Calculated properties

Task: estimate the HSE06 on r2SCAN geometries result for an O atom (bonded to 2 In and 1 Zn; 3.65 Å from the defect) at an O vacancy holding two H (charge 0; as two H on metals; the missing O was bonded to 1 In, 1 Ga and 1 Zn; nearest metals Zn at 2.6 Å, In at 2.6 Å, Ga at 2.7 Å, Zn at 2.9 Å and Zn at 3.2 Å) in amorphous InGaZnO4 of low density (5.53 g/cm³) (remark: such values missed their lab check; a learned potential made the glass).
Answer: electric quadrupole coupling constant C_Q of the O-17 nucleus 1.53 MHz